Simulation summary

Within TASK, Ge on Ga's site with added H near the interface of SiO2 on the polar faces of GaN (SiO2/GaN interface 1, gallium-polar (0001) orientation of the GaN, 3.2 Å into the GaN) (remark: one site in one model; the same calculation in HSE06 missed its lab check) is found to have a +2/+1 trap level above the GaN valence band edge of 1.82 eV and a +1/0 trap level above the GaN valence band edge of 3.00 eV.

Within HSE06-D3//r²SCAN+rVV10, MoCl5 on amorphous Al2O3 bearing 7.2 nm⁻² F (0.90 intact molecules per nm²) (remark: not checked against measurements; one small patch, and a learned potential made the glass; the surface is metastable, as it has a lower form; at best metastable, as a reacted form is lower in r2SCAN+rVV10) is found to have an E_ad (negative values indicate attraction to the surface) of -1.54 eV.

Within DFT-r2SCAN, a Zn atom (bonded to 4 O; to 5 O without the defect; 3.16 Å from the defect) at an O vacancy with one H 2.5 Å away (charge -1; as H on metal; the missing O was bonded to 2 In, 1 Ga and 1 Zn; the metals nearest to the vacant site are In at 1.8 Å, In at 1.9 Å, Ga at 2.3 Å, Zn at 2.5 Å and Zn at 3.7 Å) in amorphous oxide with a metal composition of In:Ga:Zn = 1:3:2 (remark: such values missed their lab check; a learned potential made the glass; metals trap two of the electrons, and in HSE06 such forms are almost never as stable as charge +1; the sign means little, as η is near 1) is found to have a ⁶⁷Zn quadrupolar coupling constant C_Q of -21.5 MHz and an asymmetry parameter η of the electric field gradient tensor of 0.99.

Interstitial W in cristobalite-like GeSe2 (space group I-42d) (with the pure elements as reservoirs) was studied in r²SCAN+rVV10 with HSE06 band edges (remark: a lower state may be missing; not checked against measurements), where its formation energy ΔE_f with the Fermi level at the center of the bandgap equals 2.89 eV and its energetically most favorable charge state, Fermi level halfway between VBM and CBM equals 1 e.

Within DFT-HSE06, a pair made of a N atom occupying an O lattice site and a Ta atom occupying a Hf lattice site in m-hafnium oxide (charge +1, spin 1/2, on the O site with 3 Hf at a mean 2.08 Å, about C1 symmetry, nucleus: Ta with 6 O at 1.94 to 2.17 Å and 1 N at 2.02 Å, part of the defect, 2.02 Å from the atom with the most spin) (remark: transition-metal guests' couplings missed their lab check; this charge is never the stable one; the PAW potential made test molecules' isotropic parts too large; the isotropic part lacks core polarization; in a test radical the isotropic part was over 25% off the all-electron value) is found to have an isotropic hyperfine interaction parameter for tantalum-181 of -74.5 MHz.

Within RPBE-D3//r²SCAN+rVV10, Ti(NMe2)4 adsorbed on GaN(0001), with OH on three in four of the top Ga atoms and H2O on the rest (coverage 0.95 per nm², reacted: TiC8H25N4 (with H from the surface, on O)) (remark: not checked against measurements; the slab has an unscreened polarization field; the surface is metastable, as it has a lower form; other products may be lower) is found to have a reactive adsorption energy from the gas (negative if exothermic) of -1.21 eV.

Within r²SCAN+rVV10//rev-vdW-DF2, Al(CH3)I adsorbed on Al/Cu-terminated η2-CuAl(001) (axes b < c < a) (remark: the same calculation in rev-vdW-DF2 missed its lab check) is found to have a ΔE_form (ref. Al(s), CH4(g), HI(g), H2(g)) of -1.50 eV.

the reaction Si2H6* + Cl* → SiH3SiH2* + HCl* on Ru/Si-terminated CsCl-type RuSi(110) precovered with 7.2 Cl per nm² (0.97 nm² cell) was studied in harmonic transition-state theory on optB88-vdW//rev-vdW-DF2 (remark: the same calculation in rev-vdW-DF2 missed its lab check on clean surfaces' barriers; an adsorbed state may be short-lived; the surface itself rearranges; an adsorbate has partly split; the barrier may be far too high, as the path may not begin at the reactant's lowest pose; the layer rearranges into a higher form than its reference, and a lower one may exist), where its base-10 logarithm of the per-site reverse rate constant in s⁻¹ at 300 °C and unit coverages equals 6.1.

A pair made of a F atom occupying an O lattice site and a F atom occupying an O lattice site in ordered Hf0.5Zr0.5O2 (space group Pc) (polar orthorhombic phase, Hf and Zr in alternate (001) planes, charge -1, spin 1/2, on the O site with 1 Hf and 2 Zr at a mean 2.11 Å and the O site with 1 Hf and 2 Zr at a mean 2.11 Å, about C1 symmetry, nucleus: F with 1 Hf at 2.11 Å and 2 Zr at 2.14 to 2.32 Å, part of the defect, 2.32 Å from the atom with the most spin) was studied in PBEsol on HSE06 geometries (remark: this charge is never the stable one), where its Voronoi spin population of the atom equals 0.046 electrons.

the splitting of adsorbed H2 into 2 adsorbed hydrogen atoms on the iridium (111) surface carrying 7.8 CO species per square nanometer (1.03 nm² surface supercell) was studied in RPBE//rev-vdW-DF2 (remark: not checked against measurements), where its ΔE_rxn (species adsorbed separately) equals -0.37 eV.

Within DFT-r2SCAN, an O atom (bonded to 4 Zn; 3.42 Å from the defect) at interstitial H (charge -1; as a hydroxyl; nearest metals Zn at 2.5 Å, Zn at 2.5 Å, Zn at 2.5 Å, Zn at 2.8 Å and Ga at 3.2 Å) in amorphous oxide with a metal composition of In:Ga:Zn = 1:1:4 (remark: such values missed their lab check; a learned potential made the glass; it may ionize in a larger cell; metals trap two of the electrons, and in HSE06 such forms are almost never as stable as charge +1; the sign means little, as η is near 1) is found to have a ¹⁷O quadrupole coupling C_Q (eQV_zz/h) of 2.42 MHz and an asymmetry parameter η of the electric field gradient tensor of 0.91.

ZB GaN containing 12.5% lithium and 12.5% phosphorus (cation basis) (stress-free, Ga36Li6P6N48 SQS supercell, one configuration) was studied in DFT-r2SCAN (remark: not checked against measurements), where its a equals 4.444 Å.

Within HSE06 on r²SCAN geometries, a Ga atom (bonded to 4 O; 3.56 Å from the defect) at an O vacancy holding one H (charge +1; as H on metal; the missing O was bonded to 2 Ga and 1 Zn; nearest metals Ga at 1.6 Å, Zn at 2.4 Å, Ga at 2.4 Å, Ga at 3.1 Å and Ga at 3.1 Å) in a-Ga-Zn-O (cation ratio Ga:Zn = 2:1) (remark: such values missed their lab check; a learned potential made the glass) is found to have a gallium-71 quadrupolar coupling C_Q of 26.7 MHz.

Within DLPNO-CCSD(T)/CBS//B3LYP-D4 plus ωB97M-V/SMD solvation with no outer waters and a literature proton hydration energy, the aqueous acid–base equilibrium [Hg(C2O4)(H2O)3] ⇌ [Hg(C2O4)(OH)(H2O)]⁻ + H⁺ + H2O (ligand, in any protonation state: oxalate) (remark: the same calculation in ωB97M-V/SMD missed its lab check; the method's mean absolute error on like measurements is 4.4 log units) is found to have a dissociation constant (pKa, 25 °C) of 0.0.

t-phase HfO2 (P42/nmc) with 6.25% Lu (cation-site basis) and 1.56% compensating O vacancies (O-site basis) (coherent with the (111) plane of the polar phase at 0% biaxial strain, in its own most stable orientation, one SQS supercell (Hf30Lu2O63)) was studied in r²SCAN+rVV10, where its mean Bader charge on Lu atoms equals 2.24 e, its mean Bader charge on Hf atoms equals 2.73 e and its mean Bader charge on O atoms equals -1.37 e.

An In atom (bonded to 6 O; 3.65 Å from the defect) at an O vacancy holding one H (charge -1; as H on metal; the missing O was bonded to 1 In, 1 Ga and 2 Zn; nearest metals In at 1.7 Å, Zn at 2.1 Å, Zn at 2.2 Å, Ga at 2.6 Å and Ga at 3.5 Å) in amorphous oxide with a metal composition of In:Ga:Zn = 1:1:2 was studied in DFT-r2SCAN (remark: not checked against measurements; a learned potential made the glass; metals trap two of the electrons, and in HSE06 such forms are almost never as stable as charge +1; without the cell's charged background, about 0.2 eV higher per unit of positive charge; with the core hole its sign may differ), where its ΔE_B(In 1s, initial state) with respect to the pristine-film In average equals -0.26 eV and its initial-state In 1s core-level shift (CLS) from the same atom's binding energy in the pristine structure equals -0.01 eV.

the aqueous conversion of [Pt(C2H6NO)(H2O)2]⁺ (square planar, singlet, ligand bound by 1 alcohol O and 1 amine N) to [Pt(C2H7NO)(OH)(H2O)2]⁺ (square planar, singlet, ligand bound by 1 amine N, protonated at alcohol O) (balanced by liquid water; ligand, in any protonation state: ethanolamine) was studied in PBE0-D3(BJ)/SMD//B3LYP-D4 with no outer waters (remark: not checked against measurements), where its standard Gibbs free energy change at 25 °C equals 11.2 kJ/mol.

W on Al's site in wurtzite AlN (space group P63mc) (charge +1, spin 1, about C3v symmetry, nucleus: W with 5 N at 1.97 to 2.72 Å, part of the defect and with the most spin) was studied in PBEsol on HSE06 geometries, where its Voronoi spin population of the atom equals 1.323 electrons.

Within DFT-r2SCAN, an O atom (bonded to 2 In and 1 Zn; 3.55 Å from the defect) at interstitial H (charge +1; as a hydroxyl; nearest metals Ga at 2.4 Å, Zn at 2.4 Å, Zn at 2.7 Å, In at 3.0 Å and In at 3.2 Å) in amorphous oxide with a metal composition of In:Ga:Zn = 3:1:1 (remark: not checked against measurements; a learned potential made the glass; without the cell's charged background, about 0.2 eV higher per unit of positive charge; with the core hole its sign may differ) is found to have a ΔE_B(O 1s, initial state) with respect to the pristine-film O average of -0.04 eV and an initial-state O 1s core-level shift (CLS) from the same atom's binding energy in the pristine structure of 0.30 eV.

Within a mean-field microkinetic model on RPBE//rev-vdW-DF2 (worse than guessing on published processes), thermally driven ALD of Ni2Al3 on (10-11)-oriented, Al-terminated Ni2Al3 with the pulse sequence Ni(MeNC(Me)NMe)2 → Al(C2H5)3 (doses: 10 Pa for 2 s then 100 Pa for 10 s, with 5 s purges, Me-amd: N,N'-dimethylacetamidinate) (remark: this model missed its lab check; growth from the precursor alone may be false; the precursor already loosens a ligand as it lands; the model has no sink for the precursor's carbon, so any that stays limits growth; saturation is unsure, as dense layers rebuild the surface; no growth of Ni2Al3, with solid AlN favoured; that may be false, as this functional puts deposition too far uphill; not yet steady; deposition starts late, within 200 more cycles) is found to have a net GPC (Al, 100 °C) of 0.00 atoms/nm² and a net GPC (Ni, 100 °C) of 0.062 atoms/nm².

oxygen vacancy near the Al2SiO5/GaN(0001) interface (2.4 Å into the amorphous Al2SiO5 from interface 1, the Ga face, (0001), of GaN against Al2SiO5, total charge +1, reaction: among the atoms of Si-H-Si, a step that breaks O-Al, O-Si, O-Al and Si-H and forms O-H, Al-O and Si-Si) was studied in r²SCAN + harmonic transition-state theory (remark: one path at one site in one model; a more direct path may be much lower; the products have a lower arrangement; only H's modes are counted; no tunnelling; not checked against measurements), where its H/D KIE for the reverse step at 125 °C equals 2.4 and its H/D KIE for the reverse step at 400 °C equals 1.8.

An O atom (bonded to 4 Zn at 1.97 to 2.16 Å) in a-In-Zn-O (cation ratio In:Zn = 1:5) (pristine, quenched model 4) was studied in DFT-r2SCAN (remark: such values missed their lab check; a learned potential made the glass), where its ¹⁷O quadrupole coupling C_Q (eQV_zz/h) equals -1.79 MHz and its asymmetry parameter η of the electric field gradient tensor equals 0.59.

the decomposition of WOCl4* to WCl4* + O* over silicon-terminated tetragonal WSi2(112) with preadsorbed tungsten (18.5 atoms/nm²) (1.24 nm² surface supercell) was studied in harmonic transition-state theory on rev-vdW-DF2 (remark: this method missed its lab check on clean surfaces' barriers; an adsorbed state may be short-lived; it may split as it lands; the barrier may be far too high, as the path may not begin at the reactant's lowest pose; the saddle has no imaginary mode on a rigid slab; the layer is metastable; may be too fast, as any rise to the separated fragments isn't counted; further bonds break past the saddle), where its log10 of the forward rate coefficient in s⁻¹ at 200 °C equals 4.5, its log10 of the forward rate coefficient in s⁻¹ at 300 °C equals 5.9 and its log10 of the forward rate coefficient in s⁻¹ at 400 °C equals 7.0.

Within PBEsol ΔSCF on r²SCAN+rVV10 geometries, a surface Ti atom (bonded to 5 N, and to Si of the adsorbate; 0.1 Å below the adsorbate-free surface's top heavy atom; one of 2 alike) beside the adsorbed product of the step SiCl3* → SiCl2* + Cl* (earlier: Si2Cl6 dissociates at its bond to SiCl3; SiCl3 = trichlorosilyl) on clean TiN(100) (surface coverage 0.86 nm⁻²) (remark: its lab check passed, but had no case like this; the program warned about the relaxation's electronic state; the product may have lower forms) is found to have a Ti 2p3/2 binding energy shift relative to the substrate peak of -0.12 eV.

A Ga atom occupying a Ge lattice site in tetragonal germanium dioxide (charge 0, spin 1/2, about Cs symmetry, nucleus: Ga with 6 O at 1.88 to 2.06 Å, part of the defect, 2.06 Å from the atom with the most spin) was studied in DFT-HSE06, where its e²qQ/h for ⁶⁹Ga equals -13.0 MHz, its η_Q equals 0.76, its Voronoi spin population of the atom equals -0.006 electrons, its site-projected net spin of s character (PAW sphere) equals -0.002 electrons, its integrated p spin density inside the atomic PAW sphere equals -0.005 electrons and its d-orbital spin population in the atom's PAW sphere equals -0.001 electrons.

The band of the bend of OH bonded to Si (one mode per cell) at the reacting site after the step O-Hf(C5H5)(NMe2)(OH)* + H2O → O-Hf(C5H5)(OH)2* + HNMe2 (earlier: HfCp(NMe2)3 binds at O-H and loses NMe2 as HNMe2, then H2O replaces the grafted group's NMe2 with OH, releasing HNMe2) on α-cristobalite SiO2(101) surface with 4.9 single silanol groups per nm² (1.6 nm² supercell) was studied in r²SCAN+rVV10 (remark: the product may have lower forms), where its relative weight of the specified vibration in the band equals 72 %.

Within DD-r²SCAN, a pair made of a Hf atom occupying an Y lattice site and interstitial O in cubic yttrium oxide (lowest formation energy configuration for each q) (remark: not checked against measurements) is found to have a (-/2-) charge transition level above the VBM of 6.35 eV, a pressure coefficient of the (-1/-2) transition level relative to the valence band maximum of 24 meV/GPa and a pressure coefficient of the (-1/-2) transition level relative to the conduction band, as depth below the CBM of 6 meV/GPa.

Within rev-vdW-DF2, the band of the symmetric C-H stretch of CH3 bonded to C (2 modes per cell) at the reacting site after the step Ru(dmbd)(CO)3 → Ru(dmbd)(CO)2* + CO* (dmbd = 2,3-dimethylbutadiene) on clean Al(111) (1.1 nm² supercell) (remark: not checked against measurements; the product may have lower forms) is found to have a per-cell infrared absorption intensity for light polarized normal to the surface of 6.9 km/mol.

Within r²SCAN+rVV10, a free-standing (-111) slab of monoclinic (P21/c) HfO2 with 6 cation layers (2 H2O per face per 44 Å² cell, with 2 Y substituting Hf and 1 O vacancy in the same cell, dopants in cation layer 2) (remark: not checked against measurements) is found to have a doping reaction energy (reactant: bixbyite Y2O3, by-product: monoclinic HfO2) of 0.606 eV per Y.

Ag on Sb's site in BiSbTe3 (space group P2/m) (an ordered alloy, in the growth that favours it most, with chemical potentials relative to the elements of -0.12 eV for Ag and -0.33 eV for Sb) was studied in r²SCAN+rVV10 with HSE06 band edges + a hydrogenic model with r²SCAN's band mass (remark: an unsure finite-size correction; not checked against measurements), where its formation energy (charge 0, Fermi level at VBM) equals 0.66 eV and its formation energy (charge -1, Fermi level at VBM) equals 0.67 eV.

Within DFT-HSE06, a pair made of a C atom occupying an O lattice site and a Zn atom occupying a Ga lattice site in beta-gallium oxide (space group C2/m) (charge 0, spin 1/2, on the Ga site with 4 O at a mean 1.84 Å and the O site with 3 Ga at a mean 1.87 Å, about C1 symmetry, nucleus: Ga with 3 O at 1.84 to 1.88 Å and 1 C at 1.99 Å, 1.99 Å from the atom with the most spin) is found to have an e²qQ/h for ⁶⁹Ga of -33.2 MHz, a η_Q of 0.21, a Voronoi spin population of the atom of 0.020 electrons, an integrated p spin density inside the atomic PAW sphere of 0.007 electrons and a d-orbital spin population in the atom's PAW sphere of 0.012 electrons.

The reaction O-H* + SnCl4 → O-SnCl3* + HCl (first ligand exchange) on amorphous InGaZnO4 surface with 6.9 OH groups per square nanometer (1.16 nm² surface cell) was studied in r²SCAN+rVV10 (remark: one patch of a glass that a learned potential made), where its ZPE(adsorbed pre-reaction complex) − ZPE(separated reactants) equals 0.02 eV.